wurtzite GaN (P63mc), B on Ga's site next to interstitial Ga, charge 0, spin 1/2, about Cs symmetry, nucleus: Ga with 3 N at 1.94 to 1.95 Å and 1 B at 2.00 Å, 2.99 Å from the atom with the most spin; r²SCAN on HSE06 geometries; nuclear quadrupole coupling constant (NQCC) of gallium-69: -15.0 MHz; integrated spin magnetization in the atom's Voronoi volume: 0.100 electrons
beta-Ga2O3 (C2/m, monoclinic), complex of an O monovacancy and Li at the Ga position, charge +1, spin 1/2, on the Ga site with 4 O at a mean 1.84 Å and the O site with 3 Ga at a mean 1.91 Å, about C1 symmetry, nucleus: Ga with 4 O at 1.83 to 1.86 Å, 3.32 Å from the atom with the most spin; HSE06; nuclear quadrupole coupling constant (NQCC) of gallium-69: 16.7 MHz; quadrupolar asymmetry parameter η_Q: 0.89; integrated spin magnetization in the atom's Voronoi volume: -0.002 electrons; net s-electron spin within the atom's projector augmented-wave sphere: -0.001 electrons; PAW-sphere p spin population of the atom: -0.002 electrons; integrated d spin density inside the atomic PAW sphere: 0.001 electrons